Compound & Case & Method & Remark & Result \\
\hline
a-HfO$_2$ with an OH site density of 6.7 sites/nm² & ZrCl4 adsorbed on a full inhibitor layer of aniline (bound by aniline + OH* → C6H6N* + H2O; 4.2 per nm²), less one molecule per cell,, simulation cell cross-section 1.19 nm² & ωB97M-V//r²SCAN+rVV10 & not checked against measurements; includes a rearrangement of the surface; one patch of a glass that a learned potential made & adsorption energy for molecular (undissociated) adsorption, negative if favourable -2.09 eV \\
(101) face of α-cristobalite (SiO$_2$) bearing 4.9 OCH$_3$ groups per square nanometer & reaction RuO4 → RuO4* (with its Ru=O added across a bond of the surface's Si, which opens), 1.63 nm² supercell, gas pressure 10 Pa & transition-state theory on HSE06-D3(BJ)//r²SCAN+rVV10 & r2SCAN+rVV10 missed its lab check on sticking probabilities; the product can fall back, so it assumes a further step that takes 1 s; the product is barely a minimum; with estimated vibrations & common logarithm of the net per-site reaction rate in s⁻¹ at 150 °C, competition from other reactions ignored -34.7; common logarithm of the net per-site reaction rate in s⁻¹ at 250 °C, competition from other reactions ignored -30.6; common logarithm of the net per-site reaction rate in s⁻¹ at 350 °C, competition from other reactions ignored -27.9; common logarithm of the net per-site reaction rate in s⁻¹ at 450 °C, competition from other reactions ignored -25.9 \\
Ru (0001), bare & reaction Ru(acac)2(CO)2 → Ru(acac)2(CO)* + CO* (Ru(acac)2(CO)2 = bis(acetylacetonato)dicarbonylruthenium) at a full inhibitor layer of butanethiol (bound by BuSH → C4H9S* + ½ H2; 5.7 per nm²), simulation cell cross-section 1.57 nm² & optB88-vdW//r²SCAN+rVV10 & not checked against measurements; a surface atom is drawn up, over an unknown barrier; from a constrained structure, not a true saddle & E$_{TS}$ relative to the separated reactants 4.83 eV; activation barrier from the adsorbed state 5.64 eV; ΔE$_{TS}$ = E$_{TS}$(with inhibitor) − E$_{TS}$(without inhibitor), best site on each surface 7.70 eV \\
Cu (110), bare & bis(ethylcyclopentadienyl)ruthenium adsorbed, simulation cell cross-section 1.08 nm² & rev-vdW-DF2//r²SCAN+rVV10 & this method missed its lab check on desorption; crowded by its periodic images & adsorption energy for molecular (undissociated) adsorption, negative if favourable -0.94 eV \\